DFT results

Calculations on (cyclopentadienyl)tris(dimethylamido)hafnium adsorbed on low-cristobalite SiO₂(101) carrying 4.9 surface-bound NH₂ species per nm² (1.63 nm² supercell) with transition-state theory on rev-vdW-DF2//r²SCAN+rVV10 (remark: not checked against measurements; the slab has a lower form; the surface is metastable, as it has a lower form) yield a Arrhenius activation energy of molecular desorption (250 °C) of 0.65 eV, a log10 of the rate constant of molecular desorption in s⁻¹ (150 °C) of 11.1 and a log10 of the rate constant of molecular desorption in s⁻¹ (250 °C) of 12.6.

Calculations on tetrakis(dimethylamido)hafnium adsorbed on a full inhibitor layer of (dimethylamino)dimethyl(3,3,3-trifluoropropyl)silane (bound by SiMe2(C2H4CF3)(NMe2) + H* → SiC5H10F3* + C2H7N; 1.7 per nm²) on amorphous HfO₂ with 6.7 OH/nm² (1.19 nm² supercell) with transition-state theory on HSE06-D3(BJ)//r²SCAN+rVV10 (remark: not checked against measurements; one patch of a glass that a learned potential made; with estimated vibrations) yield a Arrhenius activation energy of molecular desorption (250 °C) of 0.73 eV, a log10 of the rate constant of molecular desorption in s⁻¹ (150 °C) of 10.3 and a log10 of the rate constant of molecular desorption in s⁻¹ (250 °C) of 12.0.

Calculations on tricarbonyl(trimethylenemethane)ruthenium adsorbed on a full inhibitor layer of aniline (bound by aniline → C6H6N* + ½ H2; 3.9 per nm²) on bare Cu(100) (1.01 nm² cell) with transition-state theory on r²SCAN+rVV10 (remark: not checked against measurements; with estimated vibrations) yield a Arrhenius activation energy of molecular desorption (250 °C) of 0.51 eV, a log10 of the prefactor of molecular desorption in s⁻¹ (250 °C) of 17.6, a log10 of the rate constant of molecular desorption in s⁻¹ (150 °C) of 11.4 and a log10 of the rate constant of molecular desorption in s⁻¹ (250 °C) of 12.6.

Calculations on tetrakis(dimethylamido)hafnium adsorbed on a full inhibitor layer of (dimethylamino)dimethyl(3,3,3-trifluoropropyl)silane (bound by SiMe2(C2H4CF3)(NMe2) → SiC6H13NF3* + CH3*; 1.3 per nm²), less one molecule per cell, on clean W(110) surface (1.48 nm² supercell) with transition-state theory on optB88-vdW//r²SCAN+rVV10 (remark: not checked against measurements; with estimated vibrations) yield a Arrhenius activation energy of molecular desorption (250 °C) of 2.59 eV, a log10 of the rate constant of molecular desorption in s⁻¹ (150 °C) of -7.2, a log10 of the rate constant of molecular desorption in s⁻¹ (250 °C) of -1.3 and a log10 of the rate constant of molecular desorption in s⁻¹ (350 °C) of 2.7.

With transition-state theory on r²SCAN+rVV10, we obtain for H2 adsorbed on TiN(111) with a complete layer of O on the next layer's N sites and H on every third O, carrying the product of O-H* + MoOF₄ → O-MoOF₃* + HF (0.93 nm² supercell) (remark: not checked against measurements) a Arrhenius activation energy of molecular desorption (250 °C) of 0.01 eV, a log10 of the prefactor of molecular desorption in s⁻¹ (250 °C) of 12.1, a log10 of the rate constant of molecular desorption in s⁻¹ (150 °C) of 12.0, a log10 of the rate constant of molecular desorption in s⁻¹ (250 °C) of 12.0, a log10 of the rate constant of molecular desorption in s⁻¹ (350 °C) of 12.0 and a log10 of the rate constant of molecular desorption in s⁻¹ (450 °C) of 12.0.

Calculations on tetrakis(dimethylamido)hafnium adsorbed on a full inhibitor layer of p-toluidine (bound by toluidine → C7H8N* + ½ H2; 1.9 per nm²), less one molecule per cell, on clean Ru(0001) surface (1.57 nm² supercell) with transition-state theory on r²SCAN+rVV10 (remark: not checked against measurements; with estimated vibrations) yield a Arrhenius activation energy of molecular desorption (250 °C) of 2.50 eV, a log10 of the prefactor of molecular desorption in s⁻¹ (250 °C) of 23.6, a log10 of the rate constant of molecular desorption in s⁻¹ (150 °C) of -6.2, a log10 of the rate constant of molecular desorption in s⁻¹ (250 °C) of -0.5 and a log10 of the rate constant of molecular desorption in s⁻¹ (350 °C) of 3.4.

With transition-state theory on optB88-vdW//r²SCAN+rVV10, we obtain for MoCl5 adsorbed on a full inhibitor layer of (dimethylamino)dimethyl(octyl)silane (bound by SiMe2(nOct)(NMe2) → SiC12H28N* + ½ H2; 2.6 per nm²), less one molecule per cell, on clean Mo(110) surface (1.54 nm² supercell) (remark: not checked against measurements; the inhibitors move aside, over an unknown barrier; with estimated vibrations) a Arrhenius activation energy of molecular desorption (400 °C) of 6.24 eV, a log10 of the rate constant of molecular desorption in s⁻¹ (250 °C) of -42.1, a log10 of the rate constant of molecular desorption in s⁻¹ (400 °C) of -28.7 and a log10 of the rate constant of molecular desorption in s⁻¹ (550 °C) of -20.2.

Calculations on HfCl4 adsorbed on a full inhibitor layer of ethanol (bound by EtOH + OH* → C2H5O* + H2O; 3.4 per nm²) on amorphous MoO₃ surface bearing 4.1 OH groups per square nanometer, a model of the native oxide on Mo metal (1.46 nm² supercell) with transition-state theory on rev-vdW-DF2//r²SCAN+rVV10 (remark: not checked against measurements; one patch of a glass that a learned potential made; with estimated vibrations) yield a Arrhenius activation energy of molecular desorption (250 °C) of 1.43 eV, a log10 of the rate constant of molecular desorption in s⁻¹ (150 °C) of 0.7, a log10 of the rate constant of molecular desorption in s⁻¹ (250 °C) of 4.0 and a log10 of the rate constant of molecular desorption in s⁻¹ (350 °C) of 6.2.